DFT results

compound, space group, system, functional, n at 589 nm (for ħω < direct Eg), Δn at 589 nm (for hν < direct Eg)
Rb2CaH4, I4/mmm, "gap: HSE06, wavelength: 589, thickness: 500", "r²SCAN with independent particles and HSE06's gap, at 589 nm", 1.68, 0.004
SrHgO₂, "C2/c, #15", "gap: HSE06, wavelength: 589, thickness: 500", "r²SCAN with independent particles and HSE06's gap, at 589 nm", 1.99, 0.268